Cu (copper) (Fm-3m), substitutional Co-S pair (both on Cu sites), supercell of 108 sites, pair distance 3.59 Å, ideal sites 3.57 Å apart, 4 shared host neighbours; RPBE on rescaled r2SCAN geometries (remark: the same calculation in r2SCAN missed its lab check on indium's pairs in Cu and Ag); binding energy (positive if they attract): -0.053 eV
α-cristobalite SiO2(101) slab with 4.9 single Si–OH groups per square nanometer of surface, reaction O-SiH2(NEt2)* + H2O → O-SiH(NEt2)(OH)* + H2 (co-reactant's ligand exchange; following O-H* + SiH2(NEt2)2 → O-SiH2(NEt2)* + HNEt2; the grafted Si is bonded to one O of the surface), computational cell spanning 1.63 nm^2; HSE06-D3(BJ)//r2SCAN+rVV10 with a ωB97M-V cluster correction (remark: not checked against measurements; includes a rearrangement after desorption); desorption energy of the gaseous product: -0.41 eV
rhombohedral bismuth(III) telluride (R-3m), ruthenium at the bismuth position (Ru_Bi); r2SCAN+rVV10 with HSE06 band edges (remark: a charge may not be stable; this method missed its lab check on levels); zero phonon line (electron capture at charge 0): 0.49 eV; relaxation energy (electron capture at charge 0): 0.08 eV; emission width at 300 K (electron capture at charge 0): 0.15 eV
polar Pca2_1 ZrO2(001) slab between the Ti faces of two TiN(111) electrodes shorted together, 10 cation layers thick, TiN (NaCl structure) strained to the film's in-plane lattice, single-domain state, abrupt interfaces, polarization zero at cubic fluorite; LDA on r2SCAN+rVV10 geometries (remark: the same calculation in HSE06 missed its lab check; a band edge is near the Fermi level in r2SCAN+rVV10, so carriers may spill into the film; electrons in the film probably pin an interface's barrier); electron barrier (interface that the polarization points away from): 0.75 eV; electron barrier (interface that the polarization points toward): 0.21 eV; hole barrier (interface that the polarization points away from): 3.08 eV; hole barrier (interface that the polarization points toward): 3.61 eV
the reaction Hf(NH2)Cp2Cl* → HfCp2(NH)Cl* + H* on Hf/N-terminated HfN(100); harmonic transition-state theory on RPBE//rev-vdW-DF2; log10 of the forward rate constant in s⁻¹ (200 °C): 0.1; log10 of the forward rate constant in s⁻¹ (300 °C): 2.3; log10 of the forward rate constant in s⁻¹ (400 °C): 3.9; log10 of the backward rate constant in s⁻¹ (300 °C, per site at unit coverages): -2.3
hexagonal gallium(III) nitride, manganese at the gallium position neighboring zinc at the gallium position (Mn_Ga–Zn_Ga), lowest-energy configuration for each charge state; r²SCAN (remark: not checked against measurements); transition level above valence band (0/-1): 1.26 eV; pressure coefficient of the transition level's height above the valence band (0/-1): 12 meV/GPa; pressure coefficient of the transition level's depth below the conduction band (0/-1): 23 meV/GPa
reaction Ni(iPr-amd)2(g) + 2 SiH2I2(g) → NiSi2(s) + 2 CH3CH(CH3)NCHCH3(g) + 2 CH3CN(g) + C2H2(g) + 2 H2(g) + 4 HI(g), iPr-amd: N,N'-diisopropylacetamidinate; ωB97M-V with measured sublimation enthalpies and rev-vdW-DF2's formation energy of the solid (remark: this method missed its lab check); reaction enthalpy at 298 K: 5.58 eV
CHCHCO adsorbed on Ir(100); RPBE//rev-vdW-DF2 (remark: the same calculation in rev-vdW-DF2 missed its lab check); formation energy (against CH4(g), H2O(g) and H2(g)): 4.05 eV
a-InGaZnO4 (cooling rate 3 K/ps), O atom (of those within 4 Å) whose 1s level changes most at an O vacancy (charge +2); r2SCAN with half a core hole (remark: such values missed their lab check; a learned potential made the glass; some sites aren't minima in HSE06; some sites include a lasting rearrangement of the glass); onset of the O K-edge absorption (where the cross-section reaches 0.25 Mb, with 1 eV broadening, calibrated to ZnO's measured peak, mean over the 3 sites where it's bonded to 3 In): 530.62 eV; onset of the O K-edge absorption (where the cross-section reaches 0.25 Mb, with 1 eV broadening, calibrated to ZnO's measured peak, mean over the 3 sites where it's bonded to 1 In, 2 Ga and 1 Zn): 532.26 eV; onset of the O K-edge absorption (where the cross-section reaches 0.25 Mb, with 1 eV broadening, calibrated to ZnO's measured peak, mean over the 4 sites where it's bonded to 1 In, 1 Ga and 1 Zn): 531.79 eV; onset of the O K-edge absorption (where the cross-section reaches 0.25 Mb, with 1 eV broadening, calibrated to ZnO's measured peak, mean over the 4 sites where it's bonded to 1 In, 1 Ga and 2 Zn): 531.91 eV; centroid of the O K-edge absorption (over 528 to 548 eV, with 1 eV broadening, calibrated to ZnO's measured peak, mean over 38 sites): 538.72 eV; centroid of the O K-edge absorption (over 528 to 548 eV, with 1 eV broadening, calibrated to ZnO's measured peak, lowest of 38 sites): 537.91 eV
gaseous Ir(allyl)(CO), name: (allyl)(carbonyl)iridium; binary-encounter-Bethe (BEB) theory on G0W0 levels//ωB97X-D3(BJ) (remark: not checked against measurements); total electron-impact ionization cross section at 50 eV: 18.7 Å²; total electron-impact ionization cross section at 70 eV: 19.5 Å²; total electron-impact ionization cross section at 100 eV: 18.9 Å²; total electron-impact ionization cross section at 200 eV: 15.0 Å²; total electron-impact ionization cross section at 500 eV: 8.89 Å²; total electron-impact ionization cross section at 1000 eV: 5.40 Å²
nitrogen substituting for oxygen near the interface of amorphous SiO2 on amorphous InGaZnO4, site with 1 Ga and 2 In neighbors in amorphous InGaZnO4, 1.3 Å away from interface 1; TASK (remark: one site in one model; a metastable level in HSE06; includes a wider rearrangement of the stack; not converged with the cell's size; an unsure charge correction; the same calculation in HSE06 missed its lab check); transition level above valence band of amorphous InGaZnO4 (+4/+3): 1.46 eV
substitutional Zr at the Ti site 5.1 Å below the Si/Ti-terminated TiSi(210) surface, b shortest, a longest axis (b < c < a); BEEF-vdW on rescaled rev-vdW-DF2 geometries (remark: the same calculation in rev-vdW-DF2 missed its lab check on pure metals); substitution energy (Zr taken from solid Zr, Ti returned to solid Ti): -0.03 eV
Si(100)-(2×1), with one Cl on each dimer atom, F atom (in F2S, which has no bond to the surface; bonded to S; one of 2 alike) of reacted SF4 (split into F2S (with no bond to the surface) and 2 × F (on Si)), coverage 0.85 per nm²; r2SCAN+rVV10 (remark: other products may be lower); bond length F-S: 1.60 Å; height above the adsorbate-free surface's top heavy atom: 2.5 Å
α-tantalum metal, substitutional sulfur (S_Ta); r²SCAN (remark: the same calculation in PBEsol missed its lab check); lowest principal value of the elastic dipole (positive if it expands the crystal): -2.1 eV; middle principal value of the elastic dipole (positive if it expands the crystal): -2.1 eV; highest principal value of the elastic dipole (positive if it expands the crystal): -0.4 eV
Pt (platinum) (Fm-3m), step-edge kink (close-packed B step with triangular microfacets) on the (111) facet, non-reconstructed (9 11 5) vicinal model, 6.9 Å between kinks, 8.0 Å terraces, Pt site with CN = 7 for r_cut = 3.32 Å; GGA-PBEsol; outward displacement from the bulk site (normal to the vicinal surface): -0.18 Å; mean change in its bond lengths from the bulk: -2.7 %; centre of its occupied d states (relative to the Fermi level): -2.67 eV
unsupported 6-cation-layer HfO2 (001) slab cleaved from the monoclinic P21/c phase, 2×1 cell, bare, 1 Ce_Hf per 53 Å² cell, dopants in the middle layers; r2SCAN on r2SCAN+rVV10 geometries (remark: not checked against measurements); solution energy (taking up fluorite CeO2 and giving off monoclinic HfO2): 0.874 eV per Ce; magnitude of the change on doping in the vacuum-level step: 0.01 eV
β-Si3N4(0001) with surface densities of 6.0 nm⁻² for NH2 and 6.0 nm⁻² for NH, band of the C-C stretch of CH2 bonded to C and Si (mixed with the rock of CH3 bonded to C; the higher in wavenumber of 2 such; one mode per cell) at the reacting site after the step N-H* + Si(nPr)Cl3 → N-Si(nPr)Cl2* + HCl, slab model with a cell area of 1.5 nm²; GGA-PBEsol (remark: not checked against measurements; the product may have lower forms; rough, from few k-points); infrared intensity (per cell, summed over both in-plane directions): 32 km/mol
(0001) LaF3, ligand transfer F* + TiCl4 → Cl* + TiFCl3, which hands Cl to a top La atom (originally bonded to 9 F; already with 2 Cl in place of as many F), in-plane supercell area: 1.33 nm2; r2SCAN+rVV10 (remark: other bonds change too); length of the new Cl-La bond in the product: 2.91 Å
m-hafnia, calcium at the hafnium position neighboring a fluorine interstitial (Ca_Hf–F_i), M_tot = 1 μ_B at q = -2, M_tot = 0 μ_B at q = -3, metastable state at q = -2; DD-r2SCAN (remark: one charge is never the lowest (negative U); such values missed their lab check); relaxation energy (charge -2, from the geometry of charge -3): 1.53 eV; Huang Rhys factor (charge -2, from the geometry of charge -3): 44; effective phonon energy (charge -2, along the -2/-3 configuration coordinate): 30 meV; relaxation energy (charge -3, from the geometry of charge -2): 1.78 eV; Huang Rhys factor (charge -3, from the geometry of charge -2): 50; effective phonon energy (charge -3, along the -2/-3 configuration coordinate): 32 meV
a free-standing (001) film of 6 cation layers cut from monoclinic (P21/c) HfO2, 2×1 cell, bare, doped with 2 In for Hf and 1 O vacancy per 53 Å² cell, dopants in the second cation layer; LDA on r2SCAN+rVV10 geometries (remark: not checked against measurements); solution energy (taking up bixbyite In2O3 and giving off monoclinic HfO2): 0.897 eV per In; change on doping in the vacuum-level step (face near the dopants minus far face): 0.34 eV
ZrSSe/ZrSe2 van der Waals bilayer sliding from AbC AbC to AbC BcA stacking, upper ZrSSe layer with Se facing ZrSe2, S facing vacuum and Zr in between, stacking order: bottom → top, anions: uppercase, in-plane lattices: strained to match; HSE06-D3(BJ) on r2SCAN+rVV10 geometries (remark: not checked against measurements); change in the electrostatic potential step (vacuum above minus below): -0.1 mV; switchable 2D polarization (half the magnitude of the change in the vertical dipole per area): 0.001 pC/m
amorphous In-Ga-Zn oxide (In:Ga:Zn = 1:2:1), O atom (bonded to 2 Ga and 1 Zn at 1.83 to 1.96 Å), defect-free, quenched sample 8; r2SCAN with semicore states (remark: such values missed their lab check; a learned potential made the glass); quadrupole coupling C_Q of ¹⁷O: 5.05 MHz
amorphous Ga-Zn-O with Ga:Zn = 1:1, O atom (bonded to 1 Ga and 2 Zn at 1.82 to 1.92 Å), non-defective cell, melt-quench realization 5; r2SCAN with semicore states (remark: such values missed their lab check; a learned potential made the glass); quadrupole coupling C_Q of ¹⁷O: 5.27 MHz
Ru2Al3 (I4/mmm), substrate-free layer, 1.09 nm thick, parallel to the (110) plane, 5-layer slab; PBEsol on rescaled r2SCAN geometries (remark: this method missed its lab check on elements' work functions); work function: 4.67 eV